In2TeS (R3m) | HSE06+D3 | a-axis length 4.108 Å | cell length c 25.95 Å | crystallographic density D_x 5.113 g cm⁻³ | avg. NN distance r_NN 2.684 Å | mean interlayer distance 8.650 Å
CsHF (C2/m, No. 12) | PBEsol | a-axis length 5.834 Å | lattice constant b 5.834 Å | cell length c 8.523 Å
ordered Sc0.5In0.5N (Pmma, No. 51), C_N center (next to 5 In and 1 Sc), 1 in every 16 substituted | r2SCAN | a-axis length 6.469 Å | lattice constant b 3.245 Å | cell length c 9.220 Å | average nearest-neighbor distance at the 6-coordinate dopant site 2.310 Å | per-atom volume change ΔV/V_0 0.734 %
LuScS2Br2, ultrathin sheet | HSE06 | a-axis length 3.862 Å | lattice constant b 5.184 Å | out-of-plane distance between the outermost atoms 5.988 Å
In2B5N7 (Cm, No. 8), Cd_In center (site 2 of 2), 16.7% Cd doping | r2SCAN | a-axis length 14.22 Å | lattice constant b 2.679 Å | cell length c 6.628 Å | average nearest-neighbor distance at the 4-coordinate dopant site 2.249 Å | per-atom volume change ΔV/V_0 0.123 %
B2 Li3 O6 Sc1 (P2$_1$/c), substitutional Zn on the B site, 1/8 substitution | HSE06 | a-axis length 4.795 Å | lattice constant b 6.014 Å | cell length c 9.526 Å | average nearest-neighbor distance at the 3-coordinate dopant site 1.800 Å | per-atom volume change ΔV/V_0 2.539 %
Cr8Rh (I4/mmm, No. 139) | r2SCAN | a-axis length 8.594 Å | cell length c 2.849 Å | crystallographic density D_x 8.190 g cm⁻³ | avg. NN distance r_NN 2.397 Å | minimum atomic pair distance r_min 2.298 Å
delta′-Ti2N, Al_Ti center, 25% Al doping | r2SCAN | a-axis length 4.101 Å | cell length c 8.656 Å | average nearest-neighbor distance at the 3-coordinate dopant site 2.051 Å | per-atom volume change ΔV/V_0 -3.547 %
MoFe2Pt3 (P4/mmm, No. 123) | r2SCAN | a-axis length 2.724 Å | cell length c 11.57 Å | crystallographic density D_x 15.33 g cm⁻³ | avg. NN distance r_NN 2.702 Å | minimum atomic pair distance r_min 2.682 Å
monoclinic Cu2SiS3, Sb_Si center, 1 in every 6 substituted | r2SCAN | a-axis length 6.337 Å | lattice constant b 11.10 Å | cell length c 6.504 Å | average nearest-neighbor distance at the 4-coordinate dopant site 2.564 Å | per-atom volume change ΔV/V_0 3.115 %
MgTa2S4 (Imm2, No. 44), P_S center (4-fold site), 1 in every 20 substituted | r2SCAN | a-axis length 3.356 Å | lattice constant b 13.35 Å | cell length c 5.759 Å | average nearest-neighbor distance at the 4-coordinate dopant site 2.490 Å | per-atom volume change ΔV/V_0 0.531 %
Ag6SiSO8 (I41/amd, No. 141), Mn_Ag center (4-fold site), 1 in every 12 substituted | r2SCAN | a-axis length 6.906 Å | cell length c 18.52 Å | average nearest-neighbor distance at the 4-coordinate dopant site 2.163 Å | per-atom volume change ΔV/V_0 1.781 %